When the Al-Li pair (Al_Zn–Li_Zn) in wurtzite ZnO (charge 0, Cs symmetry, local vibrational mode: the highest of 10, mainly a stretch of O-Al) is calculated with HSE06 at r2SCAN's lattice (remark: its lab check passed, but had no case like this), the ω_harm is 744 cm^-1.
When Ta replacing Al (Ta_Al) in zinc-blende AlP (charge +2) is calculated with HSE06 (remark: from a small supercell, whose images affect the defect strongly), the Ta–P distance to the 4 nearest P neighbors is 2.39 Å and the Ta–P stretching force constant for the 4 nearest P neighbors is 11.3 eV/Å².
We ran PBEsol ΔSCF on HSE06 geometries on a Si atom (bonded to 4 O at 1.59 to 1.68 Å; 2.3 Å from the defect's centre; 2.5 Å into the amorphous SiO2 from the interface) at interstitial H (charge +1; 2.8 Å into the amorphous SiO2 from the interface) in a stack of amorphous SiO2 on amorphous InGaZnO4 (model 2) (remark: atoms' shifts narrowly missed their lab check; one small model of the interface; the frozen core made Si's shifts 12% too large in test molecules) and found that its Si 2p XPS peak shift toward higher binding energy from the average position inside the amorphous SiO2 before the defect is introduced is 0.40 eV, its initial-state part of ΔEB(Si 2p) w.r.t. the mean EB of interior sites in amorphous SiO2 with the defect absent is 0.57 eV and its final-state shift ΔEFS(Si 2p) vs. the mean line inside a-SiO2 without the defect is -0.17 eV.
We ran r2SCAN on a Ga atom (bonded to 4 O; 2.09 Å from the defect) at an O vacancy (charge +2; the missing O was bonded to 3 Ga; nearest metals Ga at 2.1 Å, Ga at 2.4 Å, Ga at 2.5 Å, In at 3.2 Å and Ga at 3.3 Å) in amorphous In-Ga oxide (In:Ga = 1:2) (remark: not checked against measurements; a learned potential made the glass; without the cell's charged background, about 0.2 eV higher per unit of positive charge; with the core hole its sign may differ) and found that its initial-state Ga 1s core-level binding energy shift relative to the Ga average in the defect-free film is 0.01 eV and its initial-state Ga 1s core-level binding energy shift relative to the same atom in the defect-free structure is 0.02 eV.
When H2 coadsorbed with EtCp on Mo(110) (EtCp preadsorbed at 2.3 nm⁻²) (1.75 nm² cell) is calculated with r2SCAN+rVV10//rev-vdW-DF2 (remark: the same calculation in rev-vdW-DF2 missed its lab check on clean surfaces; an adsorbed state may be short-lived; it may split as it lands), the adsorption energy E_ads (negative = bound) is -0.29 eV.
We ran BEEF-vdW on rev-vdW-DF2 geometries on an ordered monolayer of the phosphonic acid C4H11O3P (R-PO(OH)2 → RPO3H* + ½ H2, R = butyl) on pristine (110) facet of Cu (4.46 molecules per nm², 2 per cell) (remark: this kind of calculation missed its lab check; such changes were mostly too negative; a thicker slab binds a little more weakly) and found that its ΔWF upon coating is -0.33 eV.
When the process e⁻ + MoCl5(NiPr2) → MoCl5⁻ + NiPr2 (DEA, gas phase) is calculated with ωB97M-V//ωB97X-D3(BJ) (remark: not checked against measurements; far from the other functionals; spin-contaminated), the thermochemical threshold at 0 K is -3.31 eV.
When the Ge-Sc pair (Ge_Zr–Sc_Zr) in m-ZrO2 (charge 0, spin 1/2, about C1 symmetry, nucleus: Zr with 7 O at 2.04 to 2.29 Å, 6.73 Å from the atom with the most spin) is calculated with DD-PBE0 on HSE06 geometries (remark: a lower, rearranged state exists; the isotropic part lacks core polarization), the axial hyperfine parameter b of ⁹¹Zr (defined by A∥ = a + 2b) is -0.24 MHz.
When the C-Mg pair (C_N–Mg_Si) in beta-Si3N4 (charge 0, spin 1/2, on the N site with 3 Si at a mean 1.73 Å, about C1 symmetry, nucleus: N with 3 Si at 1.73 to 1.74 Å, 2.75 Å from the atom with the most spin) is calculated with HSE06, the smallest-magnitude principal value of the ¹⁴N hyperfine tensor is 7.01 MHz, the intermediate-magnitude principal value of the ¹⁴N hyperfine tensor is 7.09 MHz, the largest-magnitude principal value of the ¹⁴N hyperfine tensor is 15.9 MHz and the core spin-polarisation contribution to the ¹⁴N Fermi contact term is -2.67 MHz.
When an O atom (bonded to 4 In; 3.12 Å from the defect) at interstitial H (charge -1; as a hydroxyl; nearest metals Ga at 2.4 Å, In at 2.5 Å, In at 2.6 Å, Ga at 2.9 Å and In at 3.1 Å) in amorphous InGaZnO_x (In/Ga/Zn molar ratio 3/1/1) is calculated with LAK on r2SCAN geometries (remark: such values missed their lab check; a learned potential made the glass; it may ionize in a larger cell; metals trap two of the electrons, and in HSE06 such forms are almost never as stable as charge +1; includes a lasting rearrangement of the glass; the sign means little, as η is near 1), the C_Q(¹⁷O) is 1.16 MHz.
We ran PBE0-D3(BJ) on r2SCAN+rVV10 geometries on the reaction Si-H + HBr → Si-Br + H2 of one molecule with one Si-H bond in silicon (amorphous, hydrogenated, 10 at.% H, cell formula H12Si108) (at one 1.49 Å bond picked for a low transition state, with the attacked Si bonded to H at 1.49, Si at 2.37, Si at 2.42 and Si at 2.48 Å, and the leaving H to 1 Si) (remark: not checked against measurements; a learned potential made the glass; some cells of the glass have a lower form) and found that its insertion energy of the intact molecule from the gas phase to a site beside the bond in the empty glass is -0.27 eV.
When WO2F2* → WO2F* + F* on O-precovered, Si-terminated tetragonal WSi2(112) (4.8 O/nm²) (1.24 nm² cell) is calculated with harmonic transition-state theory on optB88-vdW//rev-vdW-DF2 (remark: the same calculation in rev-vdW-DF2 missed its lab check on clean surfaces' barriers; the surface itself rearranges; the barrier may be too high, as the path starts above the reactants' lowest state; the saddle has no imaginary mode on a rigid slab), the log10 of the forward rate coefficient in s⁻¹ at 200 °C is 8.3, the log10 of the forward rate coefficient in s⁻¹ at 300 °C is 9.0, the log10 of the forward rate coefficient in s⁻¹ at 400 °C is 9.6 and the log10 of the reverse rate constant in s⁻¹ at 300 °C, per site at unit coverages is 4.0.
When P trapped at a vacancy of Co in cobalt silicide (CoSi) (P213) (P next to 6 Co and 4 Si, one Si atom moved from its own site to a site of Co) is calculated with RPBE on rescaled r2SCAN geometries (remark: not checked against measurements), the interstitial P–vacancy binding energy without zero-point correction (positive = attractive) is 3.10 eV and the trapping energy of interstitial phosphorus at the vacancy (positive if trapping is favourable, including r2SCAN zero-point energy) is 3.11 eV.
When the reaction O-H* + Al2Cl6 → O-Al2Cl5* + HCl (first ligand exchange) on hydroxylated α-Al2O3(0001), with 15.3 bridging OH per nm² (1.37 nm² cell) is calculated with r2SCAN+rVV10 (remark: this method missed its lab check on barriers; a barrierless path may exist; a higher saddle may lie on the way), the ΔE‡ relative to the adsorbed reactants is 1.19 eV and the relative energy of the TS (separated reactants = 0) is -2.13 eV.
We ran r2SCAN+rVV10 on Sn substituting for Al at the coincidence interface of Al-terminated θ-CuAl2(001) with two sheets of graphene (substituting on the most open Al site, one solute atom per 1.08 nm², matched at 3:20 surface cells, rotated by 15°, graphene strained by 3.5% and -0.4%) (remark: not checked against measurements; an idealized interface, with no sites tried inside the graphene) and found that its energy of the segregated solute minus that of the solute on a substitutional site in bulk CuAl2 is -0.75 eV.
When Au replacing In (Au_In) in bixbyite In2O3 (charge +1, spin 1/2, on the In site with 6 O at a mean 2.18 Å, about Ci symmetry, nucleus: In with 6 O at 2.12 to 2.27 Å, 3.35 Å from the atom with the most spin, mean of 2 alike) is calculated with DD-PBE0 on HSE06 geometries (remark: this charge is never the stable one; the isotropic part lacks core polarization), the isotropic hyperfine coupling constant a_iso for ¹¹⁵In is -10.6 MHz and the ¹¹⁵In anisotropic HF coupling A_aniso (A∥ = A_iso + 2A_aniso) is 0.10 MHz.
When the etch step (*Ge)2(*GeF)GeF + H2O(g) → (*Ge)2GeF(OH) + *GeHF (H2O breaking the Ge-Ge dimer bond) on fluorine-passivated Ge(100)-2×1 surface with one fluorine atom on each dimer atom (1.28 nm² cell) is calculated with r2SCAN+rVV10, the ΔE_ZPE, adsorbed reactant to TS is -0.15 eV, the ZPE correction to ETS (referenced to the separated reactants) is -0.07 eV, the ZPE correction to the reactant adsorption energy is 0.08 eV and the zero-point energy correction to the reaction energy relative to the separated reactants is -0.01 eV.
We ran transition-state theory on r2SCAN+rVV10 on a Hf monomer at a close-packed step on Pt(100) (remark: this method missed its lab check on barriers; the adatom is metastable, as it's lower once it enters or rearranges the surface; the program warned about an electronic state) and found that its terrace site-to-site jump frequency per path at 25 °C is 3.7e-16 s⁻¹, its terrace site-to-site jump frequency per path at 100 °C is 1.4e-10 s⁻¹, its terrace site-to-site jump frequency per path at 250 °C is 0.00034 s⁻¹ and its terrace site-to-site jump frequency per path at 400 °C is 1.2 s⁻¹.
We ran r2SCAN on the Al-N pair (Al_La–N_O) in hexagonal La2O3 (P-3m1) (charge +4, at a 4-fold site of O, C1 symmetry, local vibrational mode: the highest of 6) (remark: its lab check passed, but had no case like this) and found that its ω_harm is 1179 cm^-1, its harmonic wavenumber after ¹⁴N → ¹⁵N isotopic substitution at the defect N atom is 1154 cm^-1 and its harmonic vibrational frequency with ¹⁸O substituted for ¹⁶O at an O site 1.34 Å from the defect N atom is 1164 cm^-1.
We ran r2SCAN-D4//ωB97X-D3(BJ) on the gas-phase dissociative electron attachment e⁻ + MnCp(CO)(SMe2) → MnCp(CO)⁻ + Me2S (remark: not checked against measurements) and found that its thermochemical threshold at 0 K is 0.21 eV.
We ran HSE06 on r2SCAN geometries on an O atom (bonded to 2 Ga; to 3 Ga without the defect; 1.53 Å from the defect) at interstitial H (charge +1; as a hydroxyl; nearest metals Ga at 2.3 Å, Ga at 2.5 Å, Ga at 2.5 Å, Ga at 2.9 Å and Zn at 3.0 Å) in amorphous InGaZnO_x (In/Ga/Zn molar ratio 2/3/1) (remark: such values missed their lab check; a learned potential made the glass; includes a lasting rearrangement of the glass) and found that its C_Q(¹⁷O) is -4.60 MHz.
We ran HISS on H at an interstitial site near the interface between the MoS2 monolayer and its amorphous Al2O3 overlayer (6.5 Å into the amorphous Al2O3 from interface 1, bonded to 1 O at charge +1, bonded to 2 Al at charge -1) (remark: one site in one model; shallow levels aren't counted) and found that its lowest-energy charge state throughout the monolayer MoS2 gap is 1 e.
We ran r2SCAN on the Cd-F pair (Cd_Ga–F_N) in wurtzite GaN (charge +1) and found that its net Bader charge of one gallium atom located 2.6 Å from the centre of the defect is 1.63 e, its ⟨q_Bader⟩ over 2 Ga atoms at 2.7 Å from the defect centre is 1.63 e, its ⟨q_Bader⟩ over 3 N atoms at 2.7 Å from the defect centre is -1.57 e, its net Bader charge of one nitrogen atom located 3.0 Å from the centre of the defect is -1.60 e, its ⟨q_Bader⟩ over 4 N atoms at 3.3 Å from the defect centre is -1.60 e and its ⟨q_Bader⟩ over 2 N atoms at 3.8 Å from the defect centre is -1.61 e.
When a bilayer of PtSSe (S-Pt-Se from the bottom) in AbC AcB stacking (sites lettered from the bottom, anions in capitals) is calculated with r2SCAN+rVV10 (remark: not checked against measurements), the calculated E_gap is 0.94 eV.